Calculated properties

Compound	Symmetry	Case	Functional	Result	experiment
Ti4Ru5Ge	P4/mmm	(110) surface, 8.6 Å film	rev-vdW-DF2	electron work function 4.70 eV	-
AgInSe2	P3m1	-	GGA-PBEsol	formation energy per atom -0.29 eV per atom	AgInSe2 (I-42d): formation enthalpy -241.8 kJ/mol